1. Cu2SSe [R3m]: r²SCAN total magnetic moment per atom 0.00 μB/atom
2. Cd5Mn2O8 (cadmium manganese oxide) [Immm]: r2SCAN+U total magnetic moment per atom 0.00 μB/atom
3. La3Y5Al8O24 (lanthanum yttrium aluminum oxide) [Pm]: r²SCAN total magnetic moment per atom 0.00 μB/atom
4. Ti16Ru15Sb [Fm-3m]: r²SCAN total magnetic moment per atom 0.00 μB/atom
5. Hf2W2AlC3 [P63/mmc]: r²SCAN total magnetic moment per atom 0.00 μB/atom
6. AlBNP [P3m1]: HSE total magnetic moment per atom 0.00 μB/atom
7. GeSe2Sr4 [I-42d]: r²SCAN total magnetic moment per atom 0.00 μB/atom
8. MnBe2P2 (manganese beryllium phosphide) [P-3m1]: r2SCANh total magnetic moment per atom 0.00 μB/atom
9. KBaBiWO6 [P21/m]: r²SCAN total magnetic moment per atom 0.00 μB/atom
10. Tl2VF7 [Fd-3m]: r²SCAN total magnetic moment per atom 0.00 μB/atom
11. AsBa6Mo5O24 [P-1]: r²SCAN total magnetic moment per atom 0.00 μB/atom
12. Cu2KPSe4 [P3_121]: r2SCAN+rVV10 total magnetic moment per atom 0.00 μB/atom
13. gadolinium oxycarbonate (Gd2O2(CO3)) [Pbcn]: r²SCAN total magnetic moment per atom 0.00 μB/atom
14. 2H-niobium disulfide: optB86b-vdW total magnetic moment per atom 0.00 μB/atom
15. PdRuIr2Te8 [P-1]: r2SCAN+rVV10 total magnetic moment per atom 0.00 μB/atom
16. Ba18NiHf8O36 (barium nickel hafnium oxide) [I4/mmm]: r²SCAN total magnetic moment per atom 0.00 μB/atom
17. EuErRuH6 [F-43m]: r²SCAN (remark: 4f moments left out) total magnetic moment per atom 0.81 μB/atom
18. Nb-W-Bi compound Nb5WBi2 [P4mm]: r²SCAN total magnetic moment per atom 0.00 μB/atom
19. K3Zn4InF12 [Im-3m]: r2SCAN+rVV10 total magnetic moment per atom 0.00 μB/atom
20. Mg2TiO3 [P-6m2]: r²SCAN total magnetic moment per atom 0.00 μB/atom
21. HfSSe3Zr [P3m1]: HSE total magnetic moment per atom 0.00 μB/atom
22. Ba2In2Pd3PtTl2 [P-4m2]: r²SCAN total magnetic moment per atom 0.00 μB/atom
23. AuGa8Br8Cl7 [P1]: rev-vdW-DF2 total magnetic moment per atom 0.00 μB/atom
24. BaTi3Bi5 [P6/mmm]: r2SCAN+rVV10 total magnetic moment per atom 0.00 μB/atom